Zr2Nb3C4O in R-3m was studied in DFT-r2SCAN, where its magnetic moment per atom equals 0.00 Bohr magnetons per atom.
WMoS₄ (tungsten molybdenum sulfide) in P6̄m2 was studied in HSE06+D3, where its magnetic moment per atom equals 0.00 Bohr magnetons per atom.
La3IrBe3B2 in P-62m was studied in DFT-r2SCAN, where its magnetic moment per atom equals 0.15 Bohr magnetons per atom.
MgBe₃Se₄ (magnesium beryllium selenide) in I4̄2m was studied in r2SCAN+rVV10, where its magnetic moment per atom equals 0.00 Bohr magnetons per atom.
Within r2SCAN+U, Cd₂FeNbO₆ (cadmium iron niobium oxide) in R3 is found to have a magnetic moment per atom of 0.00 Bohr magnetons per atom.
Al₄GeO₈ in C2/m was studied in DFT-r2SCAN, where its magnetic moment per atom equals 0.00 Bohr magnetons per atom.
Cu₂RbSiS₂F₃ in P4̄ was studied in DFT-HSE06, where its magnetic moment per atom equals 0.00 Bohr magnetons per atom.
KNiO2 in C2/m was studied in r2SCAN+U, where its magnetic moment per atom equals 0.00 Bohr magnetons per atom.
Within r2SCAN+U, SmCuO₃ (samarium copper oxide) in Pnma (remark: 4f moments left out) is found to have a magnetic moment per atom of 0.00 Bohr magnetons per atom.
TiO2-OI in Pbca was studied in r2SCAN+U, where its magnetic moment per atom equals 0.00 Bohr magnetons per atom.
Sn5P12S5 in Pm was studied in r2SCAN+rVV10, where its magnetic moment per atom equals 0.00 Bohr magnetons per atom.
Sc₂Li₂CO₂ in R3̄m was studied in DFT-PBEsol, where its magnetic moment per atom equals 0.00 Bohr magnetons per atom.